First-principles data

SevenNet-l3i5 (machine-learned potential) predicts that In₂TiFCl₄ (P4/mmm) has a lowest optical-branch frequency at the BZ center (negative for an imaginary mode) of 29.28 cm^-1.
PET-OMat-S (machine-learned potential) predicts that Nb₂CrN₃ (I4/mmm) has a lowest optical-branch frequency at the BZ center (negative for an imaginary mode) of -144.9 cm^-1.
DFT (PBEsol) gives Hg3SnPb2As3Sb3 (Cm) a lowest optical-branch frequency at the BZ center (negative for an imaginary mode) of 26.34 cm^-1.
PET-OMAD-S (machine-learned potential) gives Nb4Au (Fmmm) a lowest optical-branch frequency at the BZ center (negative for an imaginary mode) of 37.96 cm^-1.
DFT (PBEsol) gives In₃PSb₂ (P4/mmm) a lowest optical-branch frequency at the BZ center (negative for an imaginary mode) of 25.95 cm^-1.
SevenNet-0 (machine-learned potential) gives PdNi₂SnIn₆ (Pm) (remark: doubtful: it relaxed to a cell whose proportions differ from the given one's by over 8%) a lowest optical-branch frequency at the BZ center (negative for an imaginary mode) of 39.80 cm^-1.
DFT-LDA gives elemental chlorine (Cmce) (remark: doubtful: it relaxed to a cell whose proportions differ from the given one's by over 8%) a lowest optical-branch frequency at the BZ center (negative for an imaginary mode) of 40.60 cm^-1.
MACE-MPA-0 (machine-learned potential) predicts that CoPd2Ni9 (P4/mmm) has a lowest optical-branch frequency at the BZ center (negative for an imaginary mode) of 99.95 cm^-1.